With transition-state theory on ωB97M-V//r²SCAN+rVV10, we obtain for the reaction O-[C3H9Si]* + GaMe3 → O-GaMe2* + [C3H9Si]Me (GaMe3 = trimethylgallium) at a full inhibitor layer of (dimethylamino)trimethylsilane (bound by SiMe3(NMe2) + H* → SiC3H9* + C2H7N; 2.5 per nm²) on amorphous HfO2 with 6.7 OH per nm² (1.19 nm² cell, gas at 10 Pa) (remark: not checked against measurements; one patch of a glass that a learned potential made; with estimated vibrations) a log10 of the net rate per site in s⁻¹, ignoring competing reactions (150 °C) of -23.7, a log10 of the net rate per site in s⁻¹, ignoring competing reactions (250 °C) of -19.8 and a log10 of the net rate per site in s⁻¹, ignoring competing reactions (350 °C) of -17.1.

Calculations on the reaction Mo(MeCp)(CO)2(NO) → O* + C8H7MoNO2* (Mo(MeCp)(CO)2(NO) = dicarbonyl(methylcyclopentadienyl)(nitrosyl)molybdenum) at a full inhibitor layer of aniline (bound by aniline → C6H6N* + ½ H2; 2.7 per nm²), less one molecule per cell, on bare W(110) (1.48 nm² cell, gas at 10 Pa) with transition-state theory on r²SCAN+rVV10 (remark: not checked against measurements; an upper limit; with estimated vibrations) yield a log10 of the net rate per site in s⁻¹, ignoring competing reactions (150 °C) of 4.2, a log10 of the net rate per site in s⁻¹, ignoring competing reactions (250 °C) of 4.2 and a log10 of the net rate per site in s⁻¹, ignoring competing reactions (350 °C) of 4.1.

Calculations on the reaction O-H* + Mn(iPr-amd)2 → O-Mn(iPr-amd)* + HiPr-amd (Mn(iPr-amd)2 = bis(N,N'-diisopropylacetamidinato)manganese) at a full inhibitor layer of (dimethylamino)trimethylsilane (bound by SiMe3(NMe2) + H* → SiC3H9* + C2H7N; 0.7 per nm²) on SiOCH, modeled as methylated amorphous SiO2 with 2.8 Si-CH3 and 1.4 OH per nm² (cell footprint 1.45 nm², gas pressure set to 10 Pa) with transition-state theory on r²SCAN+rVV10 (remark: not checked against measurements; from a constrained structure, not a true saddle; one patch of a glass that a learned potential made; the product can fall back, so it assumes a further step that takes 1 s; the slab may have a lower form; with estimated vibrations) yield a log10 of the net rate per site in s⁻¹, ignoring competing reactions (150 °C) of -0.5, a log10 of the net rate per site in s⁻¹, ignoring competing reactions (250 °C) of -1.0 and a log10 of the net rate per site in s⁻¹, ignoring competing reactions (350 °C) of -1.8.

Calculations on the reaction C2H5S* → C2H5* + S* at a full inhibitor layer of diethyl sulfide (bound by Et2S → C2H5S* + C2H5*; 2.2 per nm²) on bare TiN(100) (1.78 nm² cell) with transition-state theory on rev-vdW-DF2//r²SCAN+rVV10 (remark: r2SCAN+rVV10 missed its lab check on layers' densities and losses; the product can fall back, so it assumes a further step that takes 1 s; the products may lie far above their lowest places; the reference surface relaxed to a lower form; with estimated vibrations) yield a log10 of the net rate per site in s⁻¹, ignoring competing reactions (150 °C) of -8.4, a log10 of the net rate per site in s⁻¹, ignoring competing reactions (250 °C) of -6.8, a log10 of the net rate per site in s⁻¹, ignoring competing reactions (350 °C) of -5.7 and a log10 of the net rate per site in s⁻¹, ignoring competing reactions (450 °C) of -4.9.

Calculations on the reaction [C4H9S]* + CoCp2 → C5H5* + [C4H9S]Co(C5H5) (CoCp2 = bis(cyclopentadienyl)cobalt) at a full inhibitor layer of butanethiol (bound by BuSH → C4H9S* + ½ H2; 5.7 per nm²) on bare Ru(0001) slab (cell footprint 1.57 nm², gas pressure set to 10 Pa) with transition-state theory on rev-vdW-DF2//r²SCAN+rVV10 (remark: not checked against measurements; from a constrained structure, not a true saddle; the final products' energy is unknown; with estimated vibrations) yield a log10 of the net rate per site in s⁻¹, ignoring competing reactions (150 °C) of -68.8, a log10 of the net rate per site in s⁻¹, ignoring competing reactions (250 °C) of -55.8 and a log10 of the net rate per site in s⁻¹, ignoring competing reactions (350 °C) of -46.9.

With transition-state theory on rev-vdW-DF2//r²SCAN+rVV10, we obtain for the reaction [C5H7O2]* + Ru(chd)(CO)3 → [C5H7O2]Ru(chd)(CO)2* + CO (Ru(chd)(CO)3 = tricarbonyl(1,3-cyclohexadiene)ruthenium) at a full inhibitor layer of acetylacetone (enol) (bound by Hacac → C5H7O2* + ½ H2; 2.7 per nm²), less one molecule per cell, on bare Cu(111) slab (cell footprint 1.48 nm², gas pressure set to 10 Pa) (remark: not checked against measurements; from a constrained structure, not a true saddle; with estimated vibrations) a log10 of the net rate per site in s⁻¹, ignoring competing reactions (150 °C) of -9.8, a log10 of the net rate per site in s⁻¹, ignoring competing reactions (250 °C) of -7.9 and a log10 of the net rate per site in s⁻¹, ignoring competing reactions (350 °C) of -6.6.

Calculations on the reaction Ru(tmm)(CO)3 → C7H5O3Ru* + H* (by C-H scission; Ru(tmm)(CO)3 = tricarbonyl(trimethylenemethane)ruthenium) at a full inhibitor layer of butanal (bound by butanal → C4H7O* + ½ H2; 6.1 per nm²) on bare Co(0001) slab (cell footprint 1.47 nm², gas pressure set to 10 Pa) with transition-state theory on rev-vdW-DF2//r²SCAN+rVV10 (remark: not checked against measurements; a structure isn't fully relaxed; from a constrained structure, not a true saddle; the final products' energy is unknown; the inhibitors move aside, over an unknown barrier; with estimated vibrations) yield a log10 of the net rate per site in s⁻¹, ignoring competing reactions (150 °C) of -53.2, a log10 of the net rate per site in s⁻¹, ignoring competing reactions (250 °C) of -43.3 and a log10 of the net rate per site in s⁻¹, ignoring competing reactions (350 °C) of -36.6.